harmonic transition-state theory on rev-vdW-DF2 predicts that CH₂NH* dissociation to CH₂N* and H* on C54-phase TiSi₂(131) with mixed Si/Ti termination (indexed with a < b < c) (remark: this method missed its lab check on barriers) has a log10(k1/s⁻¹), forward step, T = 200 °C of -0.3, a log10(k1/s⁻¹), forward step, T = 300 °C of 2.1, a log10(k1/s⁻¹), forward step, T = 400 °C of 3.8, a common logarithm of the rate constant of the back reaction in s⁻¹ per site, at 300 °C and unit coverages of -1.7 and a log10 of the reaction probability per incident gas molecule at 300 °C of 0.0. PBEsol ΔSCF on r²SCAN+rVV10 geometries predicts that an Al atom (bonded to H and 2 C, and to O of the surface) of intact adsorbed AlHMe2 on a-Al₂O₃ with OH coverage of 7.2 nm⁻² (areal coverage of 0.90 per square nanometer) (remark: not checked against measurements; one small patch, and a learned potential made the glass; the surface is metastable, as it has a lower form; a bond of the surface opens) has a core-level Al 2p3/2 binding-energy shift (relative to Al bonded to H and 2 C in gaseous AlHMe2) of -2.21 eV. RPBE predicts that a Ga dangling bond (backed by three N) near the interface of SiO2 on the polar faces of GaN (0.7 Å into the GaN from interface 1, the Ga face, (0001), of GaN against SiO2, total charge 0, reaction: among the atoms of Ga• + HF, a step that breaks N-Ga, Ga-F and O-H and forms Ga-H, Ga-F and Ga-O) (remark: one path at one site in one model; not checked against measurements) has an energy of the final state relative to the initial state of 1.41 eV. r²SCAN-D4//ωB97X-D3(BJ) gives the homogeneous gas reaction in which ZrF₄ and Zn(C₂H₅)₂ swap ligands to yield Zr(C₂H₅)F₃ and Zn(C₂H₅)F (remark: not checked against measurements) an enthalpy of reaction at 298 K of 101.9 kJ mol⁻¹.